First-principles data

Formula	Case	Method	Remark	Monolayer 2D elastic constant C11 [N/m]	Monolayer 2D elastic constant C12 [N/m]
AcBbA BcCaB → AcBbA CaAbC sliding pathway of bilayer α-In2Se3 with its four-coordinate sides face to face	at -1% biaxial strain, sites lettered from the bottom, anions in capitals	rev-vdW-DF2	not checked against measurements	70.3	28.9